Computed values

[DFT (r2SCAN)] A15 Nb3Os in Pm-3n, (100)-oriented surface (remark: on the Nb2Os side of (100), next to Nb): barrier to splitting adsorbed CH4 in r2SCAN = 0.38 eV, barrier to splitting gaseous CH4 in r2SCAN = 0.185 eV, energy of CH4's fragments side by side in r2SCAN = -0.80 eV, transition-state energy for splitting CH4 in r2SCAN = 0.18 eV
[DFT (r2SCAN)] orthorhombic MgZnGe in Pnma, (100)-oriented surface (remark: on (100), C next to Mg, H to Ge and Mg): barrier to splitting adsorbed CH4 in r2SCAN = 1.46 eV, barrier to splitting gaseous CH4 in r2SCAN = 1.368 eV, transition-state energy for splitting CH4 in r2SCAN = 1.37 eV
[DFT (r2SCAN)] chalcopyrite zinc tin antimonide, (110)-oriented surface (remark: on (110), C next to Sn, H to Sb): barrier to splitting adsorbed CH4 in r2SCAN = 1.72 eV, barrier to splitting gaseous CH4 in r2SCAN = 1.643 eV, energy of CH4's fragments side by side in r2SCAN = 0.28 eV, transition-state energy for splitting CH4 in r2SCAN = 1.64 eV
[DFT (r2SCAN)] hexagonal NbP (niobium phosphide) in P-6m2, (10-11)-oriented surface (remark: on the Nb side of (10−11), next to Nb): barrier to splitting adsorbed CH4 in r2SCAN = 0.65 eV, barrier to splitting gaseous CH4 in r2SCAN = 0.46 eV, energy of CH4's fragments side by side in r2SCAN = -1.23 eV, transition-state energy for splitting CH4 in r2SCAN = 0.46 eV
[DFT (r2SCAN)] hexagonal Mg9Sn5 in P6_3/m, (10-12)-oriented surface (remark: on (10−12), C next to Mg, H to Mg and Sn): barrier to splitting adsorbed CH4 in r2SCAN = 1.70 eV, barrier to splitting gaseous CH4 in r2SCAN = 1.61 eV, energy of CH4's fragments side by side in r2SCAN = 0.84 eV, transition-state energy for splitting CH4 in r2SCAN = 1.61 eV
[DFT (r2SCAN)] Y2Co in C2/m, (20-1) surface (remark: on (20−1), next to Y): barrier to splitting adsorbed CH4 in r2SCAN = 0.79 eV, barrier to splitting gaseous CH4 in r2SCAN = 0.714 eV, transition-state energy for splitting CH4 in r2SCAN = 0.71 eV
[DFT (r2SCAN)] Y12Co6Ag in Im-3, (110) surface (remark: on (110), C next to Y, H to Co and Y): barrier to splitting adsorbed CH4 in r2SCAN = 0.68 eV, barrier to splitting gaseous CH4 in r2SCAN = 0.453 eV, energy of CH4's fragments side by side in r2SCAN = -0.72 eV, transition-state energy for splitting CH4 in r2SCAN = 0.45 eV
[DFT (r2SCAN)] A15 Nb3Ir, (100)-oriented surface (remark: on the Nb2Ir side of (100), next to Nb): barrier to splitting adsorbed CH4 in r2SCAN = 0.34 eV, barrier to splitting gaseous CH4 in r2SCAN = 0.104 eV, energy of CH4's fragments side by side in r2SCAN = -0.87 eV, transition-state energy for splitting CH4 in r2SCAN = 0.10 eV
[DFT (r2SCAN)] orthorhombic Sc4Ni3Ir in Pmmm, (001)-oriented surface (remark: on the second side of (001), C next to Sc, H to Ni and Sc): barrier to splitting adsorbed CH4 in r2SCAN = 0.61 eV, barrier to splitting gaseous CH4 in r2SCAN = 0.484 eV, transition-state energy for splitting CH4 in r2SCAN = 0.48 eV
[DFT (r2SCAN)] rhombohedral Ba4RuO6 in R-3c, (11-20)-oriented surface (remark: on (11−20), C next to Ba, H to Ba and O): barrier to splitting adsorbed CH4 in r2SCAN = 0.83 eV, barrier to splitting gaseous CH4 in r2SCAN = 0.667 eV, transition-state energy for splitting CH4 in r2SCAN = 0.67 eV
[DFT (r2SCAN)] Hf4Zr3N8 in C2/m, (20-1) surface (remark: on the HfZr2N4 side of (20−1), C next to Zr, H to N and Zr): barrier to splitting adsorbed CH4 in r2SCAN = 1.04 eV, barrier to splitting gaseous CH4 in r2SCAN = 0.865 eV, transition-state energy for splitting CH4 in r2SCAN = 0.87 eV
[DFT (r2SCAN)] ScRhGe in Pnma, (101) surface (remark: on (101), C next to Rh and Sc, H to Rh): barrier to splitting adsorbed CH4 in r2SCAN = 0.74 eV, barrier to splitting gaseous CH4 in r2SCAN = 0.501 eV, transition-state energy for splitting CH4 in r2SCAN = 0.50 eV
[DFT (r2SCAN)] hexagonal Y2In in P6_3/mmc, (11-20)-oriented surface (remark: on (11−20), next to Y): barrier to splitting adsorbed CH4 in r2SCAN = 0.75 eV, barrier to splitting gaseous CH4 in r2SCAN = 0.57 eV, energy of CH4's fragments side by side in r2SCAN = -0.86 eV, transition-state energy for splitting CH4 in r2SCAN = 0.57 eV
[DFT (r2SCAN)] Ag2ZnSiSe3S in Cm, (010) surface (remark: on (010), C next to Zn, H to Se): barrier to splitting adsorbed CH4 in r2SCAN = 1.70 eV, barrier to splitting gaseous CH4 in r2SCAN = 1.578 eV, transition-state energy for splitting CH4 in r2SCAN = 1.58 eV
[DFT (r2SCAN)] hexagonal Zr3Cu3Sn3H2 in P-62m, (30-32)-oriented surface (remark: on (30−32), C next to Zr, H to Cu and Zr): barrier to splitting adsorbed CH4 in r2SCAN = 0.79 eV, barrier to splitting gaseous CH4 in r2SCAN = 0.476 eV, energy of CH4's fragments side by side in r2SCAN = -0.18 eV, transition-state energy for splitting CH4 in r2SCAN = 0.48 eV
[DFT (r2SCAN)] hexagonal Sc6NiTe2 in P-62m, (10-10)-oriented surface (remark: on (10−10), next to Sc): barrier to splitting adsorbed CH4 in r2SCAN = 0.59 eV, barrier to splitting gaseous CH4 in r2SCAN = 0.478 eV, energy of CH4's fragments side by side in r2SCAN = -1.48 eV, transition-state energy for splitting CH4 in r2SCAN = 0.48 eV
[DFT (r2SCAN)] cubic LiPd7 in Fm-3m, (111)-oriented surface (remark: on the LiPd3 side of (111), next to Pd): barrier to splitting adsorbed CH4 in r2SCAN = 0.77 eV, barrier to splitting gaseous CH4 in r2SCAN = 0.642 eV, energy of CH4's fragments side by side in r2SCAN = 0.07 eV, transition-state energy for splitting CH4 in r2SCAN = 0.64 eV
[DFT (r2SCAN)] NaCu9Si3 in C2/m, (001) surface (remark: on the Cu side of (001), next to Cu): barrier to splitting adsorbed CH4 in r2SCAN = 1.28 eV, barrier to splitting gaseous CH4 in r2SCAN = 1.161 eV, energy of CH4's fragments side by side in r2SCAN = 0.48 eV, transition-state energy for splitting CH4 in r2SCAN = 1.16 eV
[DFT (r2SCAN)] hexagonal hafnium diboride, (10-11)-oriented surface (remark: on (10−11), C next to Hf, H to B and Hf): barrier to splitting adsorbed CH4 in r2SCAN = 0.92 eV, barrier to splitting gaseous CH4 in r2SCAN = 0.756 eV, energy of CH4's fragments side by side in r2SCAN = -0.06 eV, transition-state energy for splitting CH4 in r2SCAN = 0.76 eV
[DFT (r2SCAN)] chalcopyrite BeSnAs2, (110)-oriented surface (remark: on (110), C next to Sn, H to As): barrier to splitting adsorbed CH4 in r2SCAN = 1.40 eV, barrier to splitting gaseous CH4 in r2SCAN = 1.32 eV, energy of CH4's fragments side by side in r2SCAN = -0.41 eV, transition-state energy for splitting CH4 in r2SCAN = 1.32 eV
[DFT (r2SCAN)] monoclinic Sc6O5 in C2/m, (10-1)-oriented surface (remark: on (10−1), next to Sc): barrier to splitting adsorbed CH4 in r2SCAN = 1.20 eV, barrier to splitting gaseous CH4 in r2SCAN = 1.027 eV, energy of CH4's fragments side by side in r2SCAN = -0.60 eV, transition-state energy for splitting CH4 in r2SCAN = 1.03 eV
[DFT (r2SCAN)] La4Ag3Ga in P4/mmm, (104) surface (remark: on (104), C next to La, H to Ga and La): barrier to splitting adsorbed CH4 in r2SCAN = 0.85 eV, barrier to splitting gaseous CH4 in r2SCAN = 0.686 eV, energy of CH4's fragments side by side in r2SCAN = -0.12 eV, transition-state energy for splitting CH4 in r2SCAN = 0.69 eV
[DFT (r2SCAN)] hexagonal Ca9Si5 in P6_3/m, (11-20)-oriented surface (remark: on (11−20), C next to Ca, H to Ca and Si): barrier to splitting adsorbed CH4 in r2SCAN = 0.68 eV, barrier to splitting gaseous CH4 in r2SCAN = 0.524 eV, energy of CH4's fragments side by side in r2SCAN = -0.58 eV, transition-state energy for splitting CH4 in r2SCAN = 0.52 eV
[DFT (r2SCAN)] trigonal Ti6Pb2O in P-3m1, (0001)-oriented surface (remark: on (0001), next to Ti): barrier to splitting adsorbed CH4 in r2SCAN = 0.50 eV, barrier to splitting gaseous CH4 in r2SCAN = 0.437 eV, energy of CH4's fragments side by side in r2SCAN = -1.95 eV, transition-state energy for splitting CH4 in r2SCAN = 0.44 eV
[DFT (r2SCAN)] orthorhombic Sc12Ni5Al in Immm, (100)-oriented surface (remark: on (100), next to Sc): barrier to splitting adsorbed CH4 in r2SCAN = 0.37 eV, barrier to splitting gaseous CH4 in r2SCAN = 0.244 eV, transition-state energy for splitting CH4 in r2SCAN = 0.24 eV
[DFT (r2SCAN)] Ca2Ni6P3 in P-62m, (10-10) surface (remark: on (10−10), C next to Ca, H to Ni): barrier to splitting adsorbed CH4 in r2SCAN = 1.34 eV, barrier to splitting gaseous CH4 in r2SCAN = 1.111 eV, energy of CH4's fragments side by side in r2SCAN = 1.07 eV, transition-state energy for splitting CH4 in r2SCAN = 1.11 eV
[DFT (r2SCAN)] monoclinic InAsS in P2_1/m, (100)-oriented surface (remark: on (100), C next to In, H to S): barrier to splitting adsorbed CH4 in r2SCAN = 2.43 eV, barrier to splitting gaseous CH4 in r2SCAN = 2.374 eV, energy of CH4's fragments side by side in r2SCAN = 2.03 eV, transition-state energy for splitting CH4 in r2SCAN = 2.37 eV